Computed values

Crystal & Symmetry & Case & Functional & E$_{surf}$ [J m-2] \\
\hline
Ru$_2$IrSi$_3$(110) surface & P4/mmm & d$_{slab}$ = 8.3 Å & PET-OMAD-S (machine-learned potential) & 1.27 \\